Computed values

We ran B2GP-PLYP-D3(BJ)//ωB97X-D3(BJ) on the gas-phase EI fragmentation pathway MoI₄ + e⁻ → MoI₃ + I⁺ + 2e⁻ (remark: not checked against measurements; includes a large, rough spin-orbit shift) and found that its 0 K thermochemical limit for the reaction is 12.92 eV.